Within MACE-MPA-0 (machine-learned potential), the neutral O interstitial (Oᵢ) in CuGe₂P₃ (space group Imm2, orthorhombic) (30-atom supercell, elemental reference states) is found to have a formation energy of -1.36 eV.
Within hybrid DFT (HSE06), Zn₃BeSe₄(112̄0) surface (space group R3m, rhombohedral) (film 7.8 angstroms in thickness) is found to have a mean distance to the nearest neighbour of 2.328 Å, a distance between the film's outermost nuclei of 6.452 Å and a shortest distance between two atoms of 2.156 Å.
Within DFT-PBEsol, Ti incorporated on the Al sublattice (Ti_Al) in ordered In₀.₈Al₀.₂Sb (space group I4̄, tetragonal) (1-in-4 replacement) (remark: doubtful) is found to have a substitution energy of 0.96 eV.
Within DFT (r2SCAN), InPdBa(010) surface (space group C2/m, monoclinic) (film 7.1 angstroms in thickness) is found to have a work function of 2.90 eV.
A thin film exposing the (010) face of Zn₃ZrSc (with a thickness of about 13 Å, orientation given in the ordered crystal's own axes) was studied in DFT (r2SCAN), where its calculated band gap equals 0.00 eV.
A neutral Pd-site vacancy (V_Pd) (site 3 of 3) in Sn₂CuPd₅ (space group Pbam, orthorhombic) (32-atom supercell, elemental reference states) was studied in hybrid DFT (HSE06) (remark: doubtful: it includes the strain energy of another functional's geometry), where its formation energy equals 1.60 eV.
Within DFT (r2SCAN), a thin film exposing the (110) face of AlYSi (slab thickness of about 7 Å, indexed in the ordered cell, Al atoms nearest the surface replaced with Ga) is found to have a density of states within about 0.2 eV of the Fermi level of 0.395 states/eV per atom.
Hg incorporated on the Ga sublattice (Hg_Ga) in ordered In₀.₅Ga₀.₅As₀.₅Sb₀.₅ (space group P3m1, trigonal) (1-in-9 replacement) was studied in DFT-PBEsol, where its substitution energy equals 0.90 eV.
Cu2InAlSe4 (space group Fmm2) was studied in DFT (LDA) (remark: doubtful: the gap is so narrow that the bands may be crossed or inverted), where its calculated band gap equals 0.07 eV.
Within DFT (r2SCAN), the (110) surface of InGa2Sb3 (space group C2221) (12.0 Å film) is found to have a density of states within about 0.2 eV of the Fermi level of 0.378 states/eV per atom.
Ru incorporated on the Ti sublattice (Ru_Ti) in AlCu₂Ti (space group Fm3̄m, cubic) (1-in-8 replacement) was studied in DFT (LDA) (remark: doubtful: it includes the strain energy of another functional's geometry), where its substitution energy equals 1.80 eV.
Within r2SCAN+SOC, PtGe₂(110) surface (space group Pnnm, orthorhombic) (film 12.7 angstroms in thickness) is found to have a work function of 4.42 eV.